In experiments on BiTeI (P3m1), a = 4.31, c = 6.83 Å (CdI2 type (C6)). We ran r²SCAN on trigonal BiTeI (P3m1, #156) and found that its lattice parameter c is 7.259 Å.
Experimentally, Tc (P63/mmc) has c = 4.391 Å (hcp). We ran r²SCAN on hexagonal close-packed Tc and found that its lattice parameter c is 4.383 Å.
Experimentally, PdSe (P42/mbc) has a = 11.565, c = 6.998 Å. We ran r²SCAN on tetragonal PdSe (P42/mbc, #135) and found that its lattice parameter c is 7.058 Å.
Experimentally, TlS (I4/mcm) has a = 7.79, c = 6.8 Å (TlSe type (B37), tetragonal, X-ray diffraction). When tetragonal TlS (I4/mcm) is calculated with GGA-PBE, the lattice parameter c is 6.972 Å.
When monoclinic AlI3 (P21/c, #14) is calculated with r²SCAN, the lattice parameter c is 12.267 Å and the lattice angle β is 108.10 °.
As measured, LiAlO2 (P41212) has a = 5.181, c = 6.309 Å (γ-NaAlO2 type). When γ-LiAlO2 is calculated with r²SCAN, the lattice parameter c is 6.248 Å.
Measurements on FeCl2 (R-3m) find a = 3.593, c = 17.58 Å (lawrencite, rhombohedral). When lawrencite (FeCl2) is calculated with GGA-PBE, the lattice parameter c is 20.502 Å.
In the lab, NaInO2 (R-3m) shows c = 16.39 Å (α-NaFeO2 type, single crystal, X-ray diffraction). We ran HSE on rhombohedral NaInO2 (R-3m, #166) and found that its lattice parameter c is 16.405 Å.